We ran DFT (PBEsol) on cubic ScRhNiCu (F-43m, no. 216) (remark: doubtful: the average over energy may be far from the value at the Fermi level itself, and can even change the other way) and found that its density of states within about 0.2 eV of the Fermi energy is 0.642 states/eV per atom. When MgCu2-type YNi2 (calculated on the CmNi2 crystal lattice) is calculated with BLYP, the density of states within about 0.2 eV of the Fermi energy is 0.587 states/eV per atom and the maximum local spin moment is 0.000 μ_B. We ran PBEsol+SOC on cubic Hf2PdAg (Fm-3m, no. 225) and found that its density of states within about 0.2 eV of the Fermi energy is 1.090 states/eV per atom. When monoclinic TiTa4Mo (C2/m, no. 12) (+0.75% uniaxial strain parallel to [100]) is calculated with r2SCAN meta-GGA, the density of states within about 0.2 eV of the Fermi energy is 1.236 states/eV per atom, the ΔE vs. the undeformed cell is 0.525 meV/atom and the uniaxial normal stress (compression negative) is 1.271 GPa. We ran SG4 on monoclinic Zr5Mo (C2/m, no. 12) (ε_biax = +2.4% in the (001) plane, all other strains zero) and found that its density of states within about 0.2 eV of the Fermi energy is 1.416 states/eV per atom. When hexagonal FeGeN2 (P63/mmc, no. 194) is calculated with HSE06 hybrid DFT, the density of states within about 0.2 eV of the Fermi energy is 0.179 states/eV per atom, the near-EF spin polarization is -4.95 % and the maximum local spin moment is 2.037 μ_B. We ran r²SCAN+SOC on tetragonal CaLa2Ga3 (P4/mmm, no. 123) and found that its density of states within about 0.2 eV of the Fermi energy is 0.679 states/eV per atom. We ran HSEsol on Y2Co4AlGa3 (Amm2) and found that its density of states within about 0.2 eV of the Fermi energy is 0.368 states/eV per atom. When Pt2Ge (P-62m) (on the lattice of Ni2Ge) is calculated with HSE06 hybrid DFT, the density of states within about 0.2 eV of the Fermi energy is 0.142 states/eV per atom. When Pd3Sn (I4/mmm) (on the lattice of Ni3Sn) is calculated with DFT-LDA, the density of states within about 0.2 eV of the Fermi energy is 0.262 states/eV per atom and the mean Fermi velocity ⟨vF⟩ is 9.680 10⁵ m/s. We ran MS-PBEl on hexagonal Pt6Ge2S (P-62m, no. 189) and found that its density of states within about 0.2 eV of the Fermi energy is 0.312 states/eV per atom. We ran AM05+SOC on tetragonal PdNi2In (P4/mmm, no. 123) and found that its density of states within about 0.2 eV of the Fermi energy is 1.050 states/eV per atom, its maximum local spin moment is 0.290 μ_B and its maximum absolute m_orb over all atomic sites is 0.028 μ_B. We ran DFT (PBEsol) on cubic CoZnSb (F-43m, no. 216) and found that its density of states within about 0.2 eV of the Fermi energy is 0.719 states/eV per atom, its mean Fermi velocity ⟨vF⟩ is 5.502 10⁵ m/s, its modulus of rigidity (Hill average) is 42.32 GPa, its Young's modulus E in the Hill approximation is 114.0 GPa, its C11 is 175.4 GPa and its C12 is 98.51 GPa. We ran rMGGAC on tetragonal Ba2Sb (I4/mmm, no. 139) (-0.5% uniaxial strain parallel to [110]) (remark: doubtful) and found that its density of states within about 0.2 eV of the Fermi energy is 0.398 states/eV per atom. When HfAu4 (I4/m) (+1% uniaxial strain along [001]) is calculated with r²SCAN+SOC, the density of states within about 0.2 eV of the Fermi energy is 0.271 states/eV per atom, the ΔE vs. the undeformed cell is 0.270 meV/atom and the uniaxial normal stress (compression negative) is 0.533 GPa. We ran PBEsol+SOC on tetragonal WRh2Cu (I4/mmm, no. 139) and found that its density of states within about 0.2 eV of the Fermi energy is 0.457 states/eV per atom.